Relaxed structures from a DFT study of interstitial O near the interface of amorphous HfO2 on monolayer MoS2

They can include metastable forms and reference structures, such as a clean host or a free molecule. Learned potentials proposed many of the starting structures, and made any amorphous part.

A periodic cell (H8Hf46Mo16O97S32, charge -1, net moment 1 μB), relaxed in r2SCAN+rVV10:
199
Lattice="12.6898 0 0 0 10.9897 0 0 0 19.6023" pbc="T T T"
S 10.965 2.011 1.429
S 9.306 10.127 1.416
S 12.519 10.131 1.408
S 1.417 1.907 1.486
S 4.552 1.9 1.503
S 7.696 1.889 1.474
S 2.982 4.634 1.537
S 6.149 4.602 1.539
S 9.324 4.6 1.549
S 12.5 4.634 1.527
S 7.711 7.334 1.491
S 10.901 7.327 1.463
S 1.398 7.359 1.484
S 4.552 7.374 1.529
S 2.996 10.137 1.476
S 6.125 10.139 1.502
Mo 9.378 1.014 2.96
Mo 12.475 0.984 2.991
Mo 1.399 9.211 3.005
Mo 7.71 9.188 3.008
Mo 10.921 9.203 2.952
Mo 2.978 0.973 3.056
Mo 6.123 0.959 3.059
Mo 1.393 3.716 3.081
Mo 4.561 3.706 3.089
Mo 7.73 3.697 3.08
Mo 10.919 3.702 3.101
Mo 6.142 6.45 3.078
Mo 2.976 6.464 3.081
Mo 9.311 6.453 3.054
Mo 12.498 6.468 3.055
Mo 4.558 9.21 3.061
S 9.34 10.13 4.47
S 12.489 10.111 4.513
S 7.766 1.837 4.589
S 10.891 1.832 4.622
S 1.353 1.858 4.585
S 4.554 1.869 4.638
S 6.152 4.621 4.641
S 9.308 4.632 4.648
S 12.505 4.649 4.646
S 1.386 7.406 4.607
S 4.563 7.386 4.636
S 7.735 7.392 4.608
S 10.891 7.415 4.56
S 2.955 10.126 4.602
S 6.161 10.113 4.608
S 2.979 4.629 4.65
H 8.994 10.03 6.7
H 11.291 7.32 6.945
H 8.999 3.299 7.193
O 2.474 1.897 7.259
O 11.862 10.546 7.314
O 12.051 2.472 7.415
H 6.3 5.326 7.42
O 12.137 7.379 7.407
O 9.123 10.678 7.4
Hf 10.704 1.097 7.58
O 6.716 6.192 7.568
O 3.637 6.498 7.635
O 1.579 4.636 7.654
O 5.314 3.75 7.797
O 4.289 9.655 7.852
O 8.932 2.698 7.955
O 1.882 9.637 7.99
Hf 3.075 0.372 8.34
O 5.148 0.958 8.281
Hf 3.583 4.61 8.281
Hf 1.042 2.724 8.39
O 10.992 4.86 8.401
Hf 12.634 9.163 8.434
O 7.546 8.853 8.521
Hf 0.08 5.686 8.608
Hf 6.567 2.465 8.68
Hf 3.236 8.08 8.666
Hf 5.958 10.086 8.877
O 1.282 7.371 9.1
O 7.477 0.552 9.281
O 1.021 0.974 9.331
Hf 7.182 6.917 9.292
O 10.684 8.726 9.444
Hf 9.082 9.943 9.441
O 10.441 0.613 9.475
O 9.089 6.306 9.469
O 2.973 3.073 9.601
O 7.449 4.277 9.59
O 5.273 7.948 9.606
Hf 9.582 4.272 9.661
O 0.583 4.129 9.96
O 3.66 5.443 10.165
O 3.144 0.045 10.346
O 0.417 9.574 10.386
O 5.925 2.413 10.544
O 12.167 6.421 10.48
O 11.103 3.07 10.633
O 3.036 8.161 10.802
O 5.765 10.449 10.809
O 8.429 8.425 10.894
O 8.542 2.529 11.044
Hf 10.194 7.233 10.978
O 6.481 6.099 11.125
Hf 1.139 0.393 11.229
Hf 0.857 7.808 11.209
Hf 4.594 6.825 11.335
Hf 10.297 1.441 11.372
O 10.233 5.22 11.427
O 8.861 10.816 11.352
Hf 7.083 0.943 11.456
Hf 2.888 3.878 11.457
Hf 6.819 4.033 11.59
Hf 12.17 4.553 11.691
Hf 4.009 10.05 11.88
O 1.477 5.324 12.002
O 1.754 2.183 12.112
O 12.032 0.634 12.243
O 11.621 8.141 12.167
O 4.845 4.152 12.283
O 5.213 8.471 12.507
O 2.045 10.105 12.515
Hf 8.264 9.188 12.81
O 9.27 7.279 13.032
O 4.5 0.487 13.084
O 6.832 2.314 13.059
O 8.181 4.553 13.062
O 1.469 7.758 13.076
O 3.723 6.434 13.174
O 7.107 10.754 13.207
O 9.805 1.581 13.352
O 12.267 3.435 13.412
O 9.949 9.74 13.569
O 2.76 3.896 13.694
O 12.169 6.008 13.698
Hf 1.754 5.944 14.03
Hf 11.048 7.811 14.103
Hf 11.185 0.267 14.221
Hf 1.294 2.477 14.182
O 6 5.835 14.202
Hf 8.53 2.895 14.336
Hf 8.042 6.161 14.42
Hf 5.001 7.629 14.354
O 7.168 8.191 14.423
Hf 1.57 9.328 14.414
Hf 5.87 0.749 14.477
Hf 4.618 4.345 14.463
O 12.228 9.47 14.606
O 1.635 0.422 14.669
O 3.517 8.963 14.859
O 4.791 2.387 15.15
Hf 11.542 4.614 15.248
O 9.984 6.024 15.17
O 0.923 4.428 15.345
O 1.326 7.406 15.418
O 7.502 1.649 15.542
O 12.43 1.684 15.477
O 7.77 4.409 15.526
O 3.405 5.682 15.503
O 10.139 3.145 15.567
O 5.648 10.152 15.679
O 10.205 0.428 15.886
O 9.928 8.559 15.886
O 2.286 2.474 16.103
O 5.195 7.645 16.38
O 11.976 6.388 16.478
O 7.832 6.793 16.502
O 5.279 4.386 16.622
Hf 7.044 8.735 16.607
Hf 1.26 0.605 16.742
O 1.616 9.556 16.67
Hf 3.87 9.393 16.866
O 8.038 10.365 17.048
Hf 4.225 2.336 17.115
Hf 10.165 6.989 17.135
O 11.866 3.943 17.223
O 3.333 0.404 17.293
Hf 11.226 1.954 17.291
Hf 1.245 3.856 17.314
Hf 0.813 7.602 17.293
Hf 7.191 4.932 17.353
Hf 10.229 10.055 17.395
O 12.059 0.026 17.528
Hf 7.722 1.382 17.509
Hf 3.798 5.88 17.468
O 3.04 7.8 17.831
O 5.784 1.423 17.935
O 1.634 5.798 17.883
O 11.603 8.349 17.95
O 0.659 2.078 18.055
O 7.862 3.28 18.098
O 3.259 3.871 18.078
O 9.628 0.957 18.247
O 9.16 5.53 18.233
O 5.63 9.268 18.169
O 8.938 8.406 18.275
O 5.658 5.994 18.531
H 5.827 10.106 18.612
H 9.558 4.758 18.654
H 5.81 6.792 19.054
H 8.796 8.211 19.209
O 11.179 2.462 19.597

A periodic cell (H8Hf46Mo16O97S32, charge -1, net moment 1 μB), relaxed in r2SCAN+rVV10:
199
Lattice="12.6898 0 0 0 10.9897 0 0 0 19.6023" pbc="T T T"
S 4.403 1.463 1.548
S 7.58 1.465 1.532
S 5.994 4.195 1.537
S 9.176 4.189 1.548
S 12.356 4.187 1.543
S 1.252 6.942 1.52
S 7.583 6.949 1.512
S 10.767 6.93 1.501
S 4.398 6.962 1.547
S 2.841 9.716 1.527
S 5.993 9.719 1.549
S 9.178 9.733 1.526
S 12.365 9.715 1.498
S 1.244 1.46 1.551
S 10.769 1.477 1.557
S 2.818 4.193 1.566
Mo 10.779 8.776 3.042
Mo 2.825 0.544 3.111
Mo 5.997 0.549 3.104
Mo 12.351 0.531 3.099
Mo 9.168 0.554 3.092
Mo 1.24 3.283 3.128
Mo 4.415 3.289 3.111
Mo 7.585 3.294 3.097
Mo 10.766 3.301 3.115
Mo 2.83 6.035 3.101
Mo 6.001 6.04 3.08
Mo 9.169 6.035 3.072
Mo 12.355 6.032 3.08
Mo 1.252 8.78 3.066
Mo 4.416 8.791 3.098
Mo 7.583 8.783 3.069
S 1.247 6.957 4.643
S 4.426 6.955 4.648
S 7.59 6.961 4.627
S 10.752 6.955 4.607
S 9.187 9.67 4.586
S 12.357 9.666 4.607
S 1.226 1.436 4.666
S 10.746 1.45 4.663
S 4.414 1.456 4.67
S 7.581 1.464 4.66
S 2.841 4.21 4.677
S 6.007 4.221 4.65
S 9.166 4.224 4.658
S 12.348 4.229 4.668
S 2.823 9.689 4.651
S 6.012 9.696 4.657
H 9.034 10.134 6.709
H 11.239 7.46 6.999
O 2.505 2.066 7.224
H 9.033 3.424 7.17
O 12.071 2.601 7.342
O 11.907 10.699 7.271
O 12.128 7.542 7.368
O 9.166 10.809 7.384
H 6.315 5.439 7.46
Hf 10.729 1.226 7.578
O 1.607 4.795 7.617
O 6.734 6.311 7.572
O 3.655 6.643 7.655
O 5.346 3.894 7.812
O 4.321 9.825 7.825
O 8.963 2.82 7.93
O 1.913 9.816 7.964
Hf 3.113 0.55 8.329
O 5.19 1.112 8.272
Hf 1.049 2.883 8.345
Hf 3.611 4.745 8.292
O 11.014 5.018 8.338
Hf 12.661 9.316 8.403
O 7.59 8.993 8.504
Hf 0.106 5.845 8.572
Hf 3.256 8.257 8.636
Hf 6.614 2.604 8.682
Hf 5.996 10.227 8.862
O 1.295 7.548 9.048
O 7.519 0.687 9.271
O 1.055 1.142 9.301
Hf 7.233 7.058 9.281
O 9.137 6.458 9.45
O 10.727 8.866 9.426
Hf 9.123 10.076 9.44
O 10.49 0.734 9.473
O 2.981 3.211 9.588
O 7.506 4.414 9.576
Hf 9.634 4.422 9.628
O 5.318 8.114 9.574
O 0.564 4.281 9.879
O 3.75 5.545 10.177
O 3.183 0.201 10.329
O 0.443 9.745 10.349
O 5.971 2.551 10.543
O 12.217 6.57 10.46
O 11.131 3.204 10.598
O 3.067 8.309 10.75
O 5.8 10.594 10.791
O 8.476 8.56 10.887
O 8.575 2.657 11.04
Hf 10.245 7.371 10.985
O 6.525 6.242 11.105
Hf 1.176 0.548 11.198
Hf 0.873 7.986 11.177
Hf 4.642 7.003 11.288
O 8.906 10.95 11.348
Hf 10.339 1.581 11.365
O 10.279 5.355 11.391
Hf 7.126 1.074 11.456
Hf 3.012 3.981 11.474
Hf 6.89 4.172 11.583
Hf 12.23 4.69 11.654
Hf 4.054 10.216 11.876
O 1.561 5.38 11.966
O 1.823 2.31 12.094
O 12.078 0.773 12.229
O 11.666 8.297 12.158
O 4.943 4.247 12.304
O 5.242 8.623 12.49
O 2.079 10.248 12.478
Hf 8.328 9.317 12.81
O 9.323 7.407 13.027
O 1.521 7.889 13.02
O 4.565 0.653 13.064
O 6.893 2.436 13.07
O 8.239 4.677 13.058
O 3.777 6.572 13.11
O 7.155 10.875 13.198
O 9.849 1.708 13.344
O 12.317 3.548 13.358
O 12.211 6.119 13.561
O 10.01 9.861 13.571
O 2.865 3.997 13.688
Hf 1.852 6.076 13.969
Hf 1.358 2.602 14.149
Hf 11.116 7.921 14.132
Hf 11.235 0.397 14.212
O 6.05 5.965 14.178
Hf 8.574 3.021 14.339
Hf 5.038 7.75 14.331
Hf 8.081 6.291 14.411
O 7.203 8.322 14.402
Hf 1.632 9.465 14.375
Hf 5.936 0.882 14.476
Hf 4.71 4.448 14.474
O 12.29 9.593 14.611
O 1.701 0.556 14.659
O 3.592 9.143 14.817
Hf 11.611 4.764 15.116
O 10.006 6.111 15.131
O 4.845 2.491 15.175
O 1.002 4.581 15.255
O 12.487 1.826 15.415
O 3.497 5.83 15.45
O 1.499 7.546 15.353
O 10.21 3.286 15.523
O 7.798 4.522 15.526
O 7.56 1.772 15.567
O 5.712 10.291 15.673
O 10.224 0.56 15.864
O 9.93 8.685 15.882
O 2.325 2.607 16.099
O 12.009 6.744 16.157
O 5.238 7.776 16.36
O 7.878 6.926 16.48
O 5.324 4.522 16.61
Hf 7.094 8.865 16.582
O 1.654 9.7 16.632
Hf 1.26 0.758 16.727
Hf 3.912 9.546 16.84
Hf 4.263 2.462 17.125
O 11.964 4.251 17.074
Hf 10.205 7.085 17.1
O 8.083 10.48 17.097
Hf 11.208 2.184 17.215
Hf 1.298 4.021 17.25
Hf 0.856 7.768 17.198
O 3.338 0.546 17.308
Hf 7.262 5.055 17.369
Hf 3.863 6.039 17.423
Hf 10.283 10.194 17.378
O 12.095 0.162 17.497
Hf 7.751 1.496 17.541
O 1.657 5.97 17.787
O 3.101 7.955 17.809
O 5.797 1.485 17.936
O 0.599 2.287 18.02
O 11.658 8.409 17.955
O 3.3 4.039 18.055
O 5.665 9.43 18.14
O 7.749 3.376 18.172
O 9.252 5.566 18.153
O 9.684 1.074 18.272
O 9.006 8.488 18.27
H 9.725 4.716 18.438
O 5.721 6.117 18.522
H 5.856 10.311 18.498
O 10.585 3.406 18.717
H 5.89 6.929 19.015
H 8.915 8.296 19.209

A periodic cell (H8Hf46Mo16O97S32), relaxed in HSE06+D3(BJ):
199
Lattice="12.6898 0 0 0 10.9897 0 0 0 19.6023" pbc="T T T"
O 12.622 4.304 0.183
S 1.457 1.512 1.544
S 7.764 1.511 1.517
S 10.971 1.518 1.53
S 9.383 4.237 1.528
S 6.185 4.252 1.543
S 1.459 6.994 1.539
S 7.768 6.993 1.515
S 10.975 6.98 1.501
S 3.048 9.762 1.536
S 6.185 9.764 1.548
S 9.375 9.768 1.504
S 12.576 9.755 1.494
S 4.601 1.518 1.555
S 3.034 4.253 1.581
S 4.594 7.016 1.575
S 12.589 4.261 1.656
Mo 9.367 0.597 3.041
Mo 9.369 6.085 3.041
Mo 7.783 8.831 3.042
Mo 10.975 8.826 3.012
Mo 3.022 0.59 3.092
Mo 6.196 0.597 3.08
Mo 12.551 0.579 3.06
Mo 1.478 3.314 3.123
Mo 4.62 3.343 3.103
Mo 7.785 3.344 3.059
Mo 10.943 3.328 3.087
Mo 3.03 6.088 3.108
Mo 6.199 6.088 3.076
Mo 12.556 6.123 3.088
Mo 1.459 8.831 3.055
Mo 4.617 8.844 3.093
S 9.388 9.727 4.531
S 1.419 1.464 4.625
S 4.614 1.503 4.633
S 7.79 1.513 4.597
S 10.936 1.474 4.601
S 6.219 4.261 4.616
S 9.358 4.272 4.605
S 12.543 4.266 4.607
S 1.454 7.026 4.633
S 4.63 7.009 4.632
S 7.796 7.011 4.589
S 10.926 7.022 4.572
S 3.022 9.745 4.62
S 12.551 9.722 4.562
S 6.221 9.75 4.617
S 3.055 4.261 4.661
H 9.036 10.1 6.674
H 11.218 7.412 6.981
H 9.007 3.386 7.15
O 2.453 2.011 7.232
O 12.028 2.546 7.335
O 11.834 10.628 7.251
O 9.1 10.78 7.347
H 6.269 5.407 7.436
O 12.096 7.492 7.36
O 6.702 6.268 7.539
Hf 10.687 1.175 7.558
O 1.55 4.74 7.617
O 3.59 6.591 7.635
O 5.282 3.854 7.795
O 4.254 9.773 7.821
O 8.932 2.784 7.902
O 1.851 9.755 7.946
Hf 3.043 0.488 8.321
O 5.12 1.059 8.257
Hf 1.002 2.832 8.344
Hf 3.55 4.702 8.285
O 10.959 4.984 8.335
Hf 12.607 9.267 8.401
O 7.517 8.957 8.479
Hf 0.05 5.796 8.57
Hf 3.196 8.199 8.621
Hf 6.537 2.56 8.664
Hf 5.927 10.188 8.844
O 1.237 7.499 9.053
O 7.447 0.643 9.248
O 1.003 1.088 9.299
Hf 7.159 7.026 9.253
O 10.425 0.682 9.444
O 9.055 6.398 9.436
O 10.655 8.814 9.401
Hf 9.053 10.031 9.405
O 2.91 3.184 9.59
O 7.447 4.337 9.56
Hf 9.572 4.376 9.608
O 5.252 8.056 9.556
O 0.499 4.227 9.88
O 3.669 5.504 10.172
O 3.118 0.145 10.323
O 0.39 9.687 10.35
O 5.904 2.501 10.524
O 12.163 6.519 10.451
O 11.056 3.162 10.594
O 3.012 8.26 10.738
O 8.405 8.507 10.849
O 5.742 10.531 10.776
Hf 10.175 7.322 10.937
O 8.502 2.602 11.035
O 6.441 6.177 11.064
Hf 1.124 0.498 11.196
Hf 0.831 7.927 11.174
Hf 10.258 1.532 11.329
Hf 4.572 6.95 11.281
O 8.827 10.894 11.311
Hf 7.054 1.025 11.434
O 10.224 5.316 11.373
Hf 2.921 3.95 11.47
Hf 6.809 4.118 11.559
Hf 12.162 4.641 11.637
Hf 3.994 10.161 11.86
O 1.473 5.355 11.968
O 1.761 2.264 12.108
O 11.6 8.231 12.123
O 12.001 0.731 12.196
O 4.856 4.183 12.299
O 5.166 8.559 12.492
O 2.025 10.201 12.478
Hf 8.225 9.262 12.765
O 4.513 0.595 13.04
O 6.82 2.392 13.046
O 8.157 4.643 13.036
O 9.243 7.364 12.987
O 1.488 7.839 13.02
O 3.722 6.488 13.106
O 7.094 10.839 13.181
O 9.768 1.65 13.301
O 12.287 3.553 13.372
O 9.918 9.79 13.523
O 12.168 6.12 13.644
O 2.755 3.989 13.7
Hf 1.752 6.029 13.984
Hf 11.145 0.319 14.137
Hf 11.025 7.911 14.053
Hf 1.293 2.565 14.162
O 5.997 5.915 14.182
Hf 8.506 2.986 14.283
Hf 4.968 7.684 14.329
Hf 5.865 0.863 14.448
Hf 4.615 4.431 14.442
Hf 8.028 6.256 14.399
O 7.147 8.281 14.385
Hf 1.574 9.413 14.376
O 12.228 9.555 14.526
O 1.685 0.502 14.667
O 3.529 9.065 14.831
O 4.744 2.465 15.143
O 9.976 6.147 15.129
Hf 11.548 4.744 15.16
O 12.407 1.703 15.329
O 0.916 4.526 15.347
O 10.158 3.238 15.431
O 3.441 5.843 15.441
O 1.32 7.502 15.36
O 7.489 1.762 15.539
O 7.783 4.504 15.513
O 5.674 10.287 15.678
O 10.144 0.496 15.806
O 9.923 8.673 15.879
O 2.204 2.558 16.139
O 11.966 6.495 16.423
O 5.215 7.781 16.351
O 7.815 6.907 16.475
O 5.247 4.476 16.595
Hf 7.033 8.87 16.568
O 1.618 9.631 16.631
Hf 1.244 0.673 16.707
Hf 3.865 9.477 16.841
Hf 11.19 2.034 17.02
Hf 4.184 2.42 17.103
O 11.786 4.021 17.117
Hf 10.16 7.078 17.109
Hf 0.8 7.69 17.233
O 8.04 10.486 17.171
O 3.302 0.491 17.305
Hf 7.167 5.041 17.325
O 12.033 0.062 17.387
Hf 1.149 3.944 17.358
Hf 3.762 5.949 17.429
Hf 10.225 10.146 17.353
Hf 7.71 1.518 17.505
O 1.625 5.9 17.81
O 3.043 7.885 17.801
O 5.765 1.547 17.921
O 11.596 8.414 17.937
O 0.482 2.131 17.99
O 7.791 3.405 18.134
O 3.211 3.962 18.053
O 5.62 9.391 18.145
O 9.71 1.231 18.187
O 9.139 5.629 18.222
O 8.961 8.478 18.266
O 5.627 6.065 18.513
H 5.817 10.252 18.529
H 9.528 4.839 18.605
H 5.78 6.89 18.98
H 8.831 8.293 19.197

A periodic cell (H8Hf46Mo16O97S32, charge -1, net moment 1 μB), relaxed in HSE06+D3(BJ):
199
Lattice="12.6898 0 0 0 10.9897 0 0 0 19.6023" pbc="T T T"
O 0.252 4.363 0.093
S 7.825 1.463 1.521
S 11.035 1.48 1.536
S 6.264 4.222 1.55
S 9.463 4.183 1.521
S 7.853 6.949 1.522
S 11.069 6.942 1.497
S 1.571 6.979 1.542
S 9.459 9.707 1.503
S 12.664 9.726 1.499
S 1.543 1.481 1.552
S 4.681 1.489 1.575
S 3.145 4.233 1.594
S 0.064 4.255 1.568
S 4.691 6.995 1.601
S 3.139 9.738 1.555
S 6.272 9.72 1.568
Mo 9.405 0.521 3.043
Mo 11.157 3.372 3.031
Mo 9.462 6.04 3.03
Mo 11.066 8.787 3.014
Mo 3.104 0.566 3.106
Mo 6.271 0.555 3.096
Mo 12.63 0.55 3.059
Mo 1.57 3.308 3.12
Mo 4.712 3.318 3.121
Mo 7.841 3.283 3.057
Mo 6.293 6.049 3.093
Mo 3.128 6.066 3.122
Mo 12.674 6.073 3.072
Mo 1.546 8.808 3.065
Mo 4.705 8.816 3.116
Mo 7.875 8.779 3.056
S 9.48 9.673 4.548
S 1.487 1.446 4.62
S 4.694 1.473 4.648
S 7.865 1.474 4.602
S 10.997 1.49 4.563
S 6.317 4.224 4.634
S 9.485 4.205 4.562
S 12.677 4.262 4.638
S 1.54 6.999 4.634
S 4.724 6.978 4.65
S 7.903 6.956 4.597
S 11.027 6.966 4.553
S 3.102 9.721 4.635
S 6.313 9.709 4.634
S 12.629 9.7 4.567
S 3.144 4.238 4.673
H 9.015 10.107 6.671
H 11.295 7.454 6.873
H 8.947 3.417 7.148
O 2.432 2.06 7.276
O 11.821 10.663 7.272
O 11.992 2.583 7.389
H 6.24 5.446 7.439
O 12.11 7.531 7.376
O 9.075 10.783 7.351
Hf 10.657 1.2 7.524
O 6.669 6.305 7.563
O 1.524 4.775 7.654
O 3.567 6.622 7.667
O 5.258 3.887 7.823
O 4.229 9.808 7.848
O 8.878 2.826 7.911
O 1.831 9.793 7.979
Hf 3.022 0.527 8.347
O 5.097 1.094 8.282
Hf 3.523 4.732 8.306
Hf 0.971 2.868 8.377
O 10.94 5.019 8.368
Hf 12.588 9.305 8.423
O 7.489 8.984 8.503
Hf 0.026 5.835 8.592
Hf 3.173 8.234 8.645
Hf 6.52 2.597 8.674
Hf 5.905 10.221 8.861
O 1.215 7.534 9.089
O 7.423 0.672 9.258
O 0.983 1.124 9.331
Hf 7.131 7.053 9.275
O 10.381 0.732 9.427
O 10.636 8.852 9.425
Hf 9.03 10.066 9.408
O 9.03 6.431 9.457
O 2.889 3.221 9.628
O 7.417 4.382 9.583
Hf 9.544 4.408 9.628
O 5.226 8.089 9.579
O 0.481 4.266 9.916
O 3.637 5.545 10.196
O 3.098 0.187 10.349
O 0.37 9.725 10.378
O 5.886 2.533 10.538
O 12.135 6.556 10.475
O 11.034 3.2 10.619
O 2.989 8.304 10.763
O 5.721 10.562 10.797
O 8.379 8.541 10.869
O 8.48 2.636 11.037
Hf 10.148 7.359 10.955
O 6.412 6.211 11.09
Hf 1.105 0.54 11.226
Hf 0.804 7.963 11.201
Hf 10.235 1.56 11.325
Hf 4.545 6.987 11.302
O 8.804 10.927 11.319
Hf 7.034 1.06 11.446
O 10.197 5.353 11.394
Hf 2.884 3.996 11.496
Hf 6.777 4.151 11.577
Hf 12.133 4.681 11.663
Hf 3.97 10.195 11.881
O 1.437 5.405 11.999
O 1.732 2.307 12.146
O 11.573 8.265 12.145
O 11.971 0.765 12.203
O 4.822 4.207 12.319
O 5.137 8.593 12.52
O 2.004 10.244 12.507
Hf 8.193 9.296 12.783
O 8.132 4.677 13.047
O 9.216 7.4 13.007
O 1.463 7.882 13.048
O 4.49 0.631 13.057
O 6.797 2.428 13.056
O 3.688 6.519 13.115
O 7.071 10.879 13.199
O 9.741 1.691 13.301
O 12.267 3.602 13.405
O 9.887 9.828 13.534
O 2.717 4.042 13.736
O 12.142 6.164 13.68
Hf 1.714 6.071 14.018
Hf 11.111 0.363 14.149
Hf 10.993 7.952 14.077
Hf 1.263 2.616 14.208
O 5.969 5.951 14.187
Hf 8.48 3.022 14.296
Hf 7.999 6.292 14.413
Hf 4.927 7.712 14.356
O 7.116 8.315 14.404
Hf 1.543 9.458 14.402
Hf 5.837 0.9 14.469
Hf 4.584 4.474 14.461
O 12.196 9.601 14.537
O 1.659 0.549 14.695
O 3.494 9.1 14.856
O 9.947 6.183 15.149
O 4.696 2.498 15.153
Hf 11.524 4.784 15.197
O 12.37 1.74 15.344
O 10.131 3.276 15.44
O 0.886 4.572 15.402
O 3.427 5.92 15.447
O 1.27 7.551 15.385
O 7.749 4.537 15.519
O 7.455 1.804 15.553
O 5.639 10.325 15.693
O 10.102 0.533 15.811
O 9.888 8.706 15.887
O 2.15 2.602 16.194
O 5.187 7.82 16.374
O 11.927 6.531 16.465
O 7.783 6.933 16.48
O 5.209 4.514 16.59
Hf 7.003 8.897 16.596
Hf 1.205 0.713 16.735
O 1.582 9.673 16.653
Hf 3.838 9.526 16.866
Hf 11.149 2.066 17.037
Hf 4.14 2.469 17.117
Hf 10.115 7.115 17.131
O 11.735 4.054 17.153
O 8.002 10.53 17.159
O 3.266 0.532 17.326
Hf 7.137 5.071 17.338
Hf 0.76 7.741 17.259
O 11.99 0.086 17.381
Hf 3.727 6.002 17.443
Hf 10.18 10.184 17.366
Hf 7.668 1.551 17.522
Hf 1.093 3.988 17.46
O 1.604 5.964 17.8
O 3.017 7.938 17.822
O 5.723 1.595 17.924
O 0.417 2.146 18.016
O 11.534 8.458 17.956
O 7.769 3.436 18.133
O 3.181 4.019 18.068
O 9.671 1.254 18.192
O 9.09 5.669 18.238
O 5.589 9.437 18.162
O 8.879 8.517 18.254
O 5.597 6.069 18.513
H 5.784 10.286 18.571
H 9.459 4.913 18.703
H 5.743 6.806 19.11
H 8.751 8.365 19.192
